r2SCAN+U+V predicts that tetragonal Cr3S4 (space group I41/amd, #141) (element: Cr) has an average linear-response Hubbard U (r2SCAN) of 6.05 eV and a mean extended Hubbard parameter V for metal–ligand pairs (r2SCAN, linear response) of 0.49 eV.